formula	system	method	remark	Bader effective charge of yttrium in the ground state [e]	Bader charge on Y in the core-hole state, including the charge of the hole [e]
hydroxylated bixbyite Y2O3(111), with 3.1 bridging OH per nm²	surface Y atom (bonded to 6 O, and to Cl of the adsorbate; 1.6 Å below the adsorbate-free surface's top heavy atom) beside the adsorbed product of the step O-H* + HfCl4 → O-HfCl3* + HCl, coverage 0.52 per nm²	r²SCAN on r²SCAN+rVV10 geometries	the product may have lower forms	2.17	2.48